DFT results

Ti$_2$TaZrSi$_4$ (space group Pmmm) (at p = 8 GPa) was studied in optB86b-vdW, where its atomic volume equals 15 A^3/atom. NaCu4S3 (space group P4/mmm) was studied in GGA-PBEsol, where its atomic volume equals 16 A^3/atom. CoSi (space group F$\bar{4}$3m) was studied in GGA-PBE, where its atomic volume equals 16 A^3/atom. AgLaSTe (space group P2$_1$/c) (under biaxial strain of +0.8% in the (010) plane) was studied in DFT-LDA, where its atomic volume equals 24 A^3/atom. Within GGA-PBEsol, ordered InP$_{0.25}$As$_{0.5}$Sb$_{0.25}$ (space group R3m) is found to have an atomic volume of 29 A^3/atom. Within GGA-PBEsol, Ni$_2$Co$_3$Si$_{10}$ (space group Immm) is found to have an atomic volume of 13 A^3/atom. PdNi7Si8 (space group Pm) (-1% biaxial strain in the (010) plane) was studied in GGA-PBE, where its atomic volume equals 13 A^3/atom. Within GGA-PBE, ordered Sn$_{0.5}$Ge$_{0.5}$Se (space group R$\bar{3}$m) (under biaxial strain of +2.4% in the (0001) plane) is found to have an atomic volume of 26 A^3/atom.